A gallium-on-nitrogen antisite in GaN (charge +4, atom: Ga with 4 N at 2.12 to 2.70 Å and 3 Ga at 2.43 to 2.52 Å, part of the defect) was studied in DFT (r2SCAN), where its net Bader charge on Ga in the ground state equals 0.61 e and its Bader charge difference Δq of Ga (defective minus pristine crystal) equals -1.00 e.